Calculated properties

compound  case  method  remark  result
the aqueous cleavage of the Si-N bond of Si(NH2)F2-N(SiH3)2 (a cluster model of silicon nitride) by H3PO4  3 further explicit waters, etchant at 1 mol/L, associative path  PBE0-D3(BJ)/SMD//B3LYP-D4  this method missed its lab check  G_rel of the reactant complex (RC) at 25 °C, with the infinitely separated reactants set to zero 26.3 kJ mol⁻¹; free energy of TS1 (Si–O formation with H transfer) relative to the isolated reactants at 25 °C 37.6 kJ mol⁻¹; ΔG for forming the first intermediate, an adduct, from the separate reactants at 25 °C 23.0 kJ mol⁻¹; Gibbs free energy of the second intermediate (adduct) relative to the separated reactants at 25 °C -18.5 kJ mol⁻¹; G(TS3, Si-O forming) − G(separated reactants) at 25 °C -8.9 kJ mol⁻¹; relative free energy ΔG of the adduct INT3 at 25 °C with the separated reactants as reference -21.1 kJ mol⁻¹
the aqueous cleavage of the Si-H bond of Si(GeH3)3-H (a cluster model of SiGe) by OH⁻  3 further explicit waters, etchant at 1 mol/L, associative path  ωB97M-V/SMD//B3LYP-D4  this method missed its lab check  G_rel of the reactant complex (RC) at 25 °C, with the infinitely separated reactants set to zero 31.3 kJ mol⁻¹; G(TS1) − G(separated reactants) for Si–O formation at 25 °C 54.9 kJ mol⁻¹; ΔG for forming the first intermediate, an adduct, from the separate reactants at 25 °C 27.2 kJ mol⁻¹; Gibbs free energy of TS2 (Si–H bond cleavage) relative to the separated reactants at 25 °C 78.4 kJ mol⁻¹; free energy of intermediate 2, with the bond cleaved and a new group on the centre, relative to the isolated reactants at 25 °C 63.8 kJ mol⁻¹; G_rel of the product complex (25 °C, reference: infinitely separated reactants) -57.2 kJ mol⁻¹
Si–H bond-breaking reaction of Si(SiH3)2(OH)–H, a cluster model for Si, with F⁻(aq)  with 3 extra explicit water molecules and 1 M etchant, via an associative route  PBE0-D3(BJ)/SMD//B3LYP-D4  this method missed its lab check  G_rel of the reactant complex (RC) at 25 °C, with the infinitely separated reactants set to zero 18.8 kJ mol⁻¹; G(TS1) − G(separated reactants) for Si–F formation at 25 °C 49.2 kJ mol⁻¹; free energy of the adduct intermediate relative to the isolated reactants at 25 °C 40.0 kJ mol⁻¹; ΔG(TS2) vs. separated reactants (Si-H breaks, 2 H transfers, 25 °C) 77.3 kJ mol⁻¹; G_rel of the product complex (25 °C, reference: infinitely separated reactants) -30.7 kJ mol⁻¹
aqueous cleavage of the Si-O bond of Si(OSiH3)2(CH3)-OSiH3 (a cluster model of a low-k organosilicate) by HO2⁻ (keeping its O-O bond)  with 3 extra explicit water molecules and 1 M etchant, via an associative route  LC-ωPBE-D3(BJ)/SMD//B3LYP-D4  this method missed its lab check  G_rel of the reactant complex (RC) at 25 °C, with the infinitely separated reactants set to zero 29.1 kJ mol⁻¹; G(TS1) − G(separated reactants) for Si–O formation at 25 °C 50.0 kJ mol⁻¹; free energy of the adduct intermediate relative to the isolated reactants at 25 °C 25.8 kJ mol⁻¹; Gibbs free energy of TS2 (Si–O bond cleavage) relative to the separated reactants at 25 °C 63.5 kJ mol⁻¹; G_rel of the product complex (25 °C, reference: infinitely separated reactants) 26.0 kJ mol⁻¹